Simulation summary

[r2SCAN+rVV10] SiO2(101) (α-cristobalite, 4.9 single silanols/nm²), band of the bend of OH bonded to Hf and Si (mixed with the Si-O stretch of OH bonded to Si; bend of OH bonded to Si; the higher in wavenumber of 2 such; 2 modes per cell) at the reacting site before the step Hf-O-H* + HfCl4 → Hf-O-HfCl3* + HCl (earlier: HfCl4 binds at O-H and loses Cl as HCl, then H2O replaces the grafted group's Cl with OH, releasing HCl (three times)), 1.6 nm² per periodic cell (remark: not checked against measurements): IR intensity per cell with the field normal to the surface = 34 km/mol
[rev-vdW-DF2] β-Si3N4(0001) with 6.0 NH2 and 6.0 NH per nm², band of the bend of CH bonded to two C and Hf (the 4th highest in wavenumber of 5 such; 5 modes per cell) at the reacting site after the step N-H* + Hf(MeCp)2Me(OMe) → N-Hf(MeCp)2(OMe)* + CH4, 1.5 nm² cell (remark: not checked against measurements; the product may have lower forms): IR intensity per cell with the field normal to the surface = 43 km/mol